DFT results

| crystal | symmetry | system | theory | remark | substitution energy [eV] |
|---|---|---|---|---|---|
| ferroelectric LiNbO3 | R3c, rhombohedral | As on the Nb site, 1 in 8 | PET-OMat-S (machine-learned potential) | - | 5.6 |
| orthorhombic Sr2Pd4Zn5 | Fmmm, orthorhombic | Mg on the Zn site (site 3 of 3), 1 in 15 | r²SCAN | - | 0.3 |
| tetragonal ordered Hf0.5Zr0.5GeAs | P4mm, tetragonal | P on the As site (5-fold site), 1 in 8 | GGA-PBEsol | - | -0.1 |
| tetragonal La2Ir4NiGe3 | P-4m2, tetragonal | Au on the Ir site (site 1 of 3), 1 in 12 | r2SCAN+SOC | doubtful: it includes the strain energy of another functional's geometry | 1.0 |
| monoclinic Sc3Fe8Ga | Cm, monoclinic | Pt on the Fe site (site 1 of 4), 1 in 24 | PET-OMat-S (machine-learned potential) | - | -1.1 |
| tetragonal In5GaP4As2 | P-4m2, tetragonal | Sb on the P site (next to 4 In), 1 in 8 | HSE06 | doubtful: it includes the strain energy of another functional's geometry | 0.5 |
| monoclinic Hf3Zr2C3N2 | Cm, monoclinic | B on the C site (site 3 of 3), 1 in 9 | SOGGA | - | 1.1 |
| monoclinic SbS2 | C2/m, monoclinic | Te on the Sb site (site 2 of 2), 1 in 12 | r2SCAN+D3(BJ) | - | 1.9 |
| tetragonal ZrWCoSi2 | I-4m2, tetragonal | Mn on the W site, 1 in 5 | MACE-MPA-0 (machine-learned potential) | - | -1.6 |
| monoclinic CdIn4Sb4S | Cm, monoclinic | Te on the Sb site (site 4 of 4), 1 in 12 | TM | doubtful: it includes the strain energy of another functional's geometry | -0.1 |
| hexagonal La2PdAs2 | P63/mmc, hexagonal | Ni on the Pd site, 1 in 6 | r²SCAN | - | 0.7 |
| hexagonal Pt3In2 | P63/mmc, hexagonal | Ga on the Pt site, 1 in 24 | SevenNet-l3i5 (machine-learned potential) | - | 0.2 |
| tetragonal YTi2Pd9 | P4/mmm, tetragonal | Pt on the Pd site (site 4 of 4), 1 in 18 | GGA-PBEsol | - | -0.3 |
| monoclinic Ti | C2/m, monoclinic | substitutional Ta dopant (site 1 of 2), 1 in 36 | optB88-vdW | doubtful: it includes the strain energy of another functional's geometry | 0.2 |
| tetragonal Ca4AsBiO | I4mm, tetragonal | H on the O site, 1 in 5 | GGA-PBEsol | - | 5.6 |
| NbSnPtS6 | P3m1 | Al substituting for Pt, 1 in 4 | r2SCAN+rVV10 | - | -1.2 |
| monoclinic Ag2CdSnSe4 | Pm, monoclinic | Zn on the Cd site, 1 in 4 | PET-OMAD-S (machine-learned potential) | - | -0.3 |
| trigonal Sc3PtAu2In3 | P31m, trigonal | Cd on the Au site, 1 in 6 | HSE06 | - | 1.3 |
| monoclinic BaAu3Ge | C2/m, monoclinic | Ni on the Au site (4-fold site), 1 in 18 | r2SCAN+rVV10 | - | 0.6 |
| rhombohedral V6Cr7 | R-3m, rhombohedral | Zr on the vanadium site (15-fold site), 1 in 24 | optB88-vdW | doubtful: it includes the strain energy of another functional's geometry | 0.3 |
| CaAl2O4 | P21/m | Ce substituting for Ca, 1 in 4 | GGA-PBEsol | - | 2.2 |
| monoclinic ordered Sc0.375In0.125Al0.5N | Cm, monoclinic | Ge on the Al site (site 4 of 4), 1 in 8 | r2SCAN+D3(BJ) | - | 4.3 |
| hexagonal Zr4AlN3 | P63/mmc, hexagonal | S on the N site (site 1 of 2), 1 in 18 | r²SCAN | - | 2.2 |
| monoclinic Ag2SnSe2Te | Cm, monoclinic | As on the Te site, 1 in 6 | r2SCAN+D3(BJ)-ATM+SOC | doubtful: it includes the strain energy of another functional's geometry | 0.6 |
| rhombohedral RhPd3Te6 | R3, rhombohedral | In on the Pd site (site 2 of 3), 1 in 12 | rev-vdW-DF2 | doubtful: it includes the strain energy of another functional's geometry | 0.3 |
| chalcopyrite ZnSiAs2 | I-42d, tetragonal | Mn on the Zn site, 1 in 10 | MACE-MPA-0 (machine-learned potential) | - | 0.7 |
| In4Sn3O12 | P1 | Mg substituting for In (site 3 of 4), 1 in 8 | HSE06 | - | 0.1 |
| orthorhombic Ag2GeSSe2 | Cmc21, orthorhombic | Sb on the Ge site, 1 in 6 | optPBE-vdW | doubtful: it includes the strain energy of another functional's geometry | 0.5 |
| orthorhombic ordered In0.2Al0.8P0.4As0.6 | Imm2, orthorhombic | Sn on the Al site (site 1 of 4), 1 in 12 | GGA-PBEsol | - | 1.8 |
| γ-Fe | - | substitutional Cd dopant, 1 in 27 | r2SCAN+rVV10 | - | 1.1 |
| wurtzite GaP | P63mc | Ni substituting for Ga, 1 in 18 | r²SCAN | doubtful | 1.7 |
| tetragonal Cu2HgSnTe4 | I-42m, tetragonal | Fe on the Cu site, 1 in 8 | r2SCAN+rVV10 | - | 0.7 |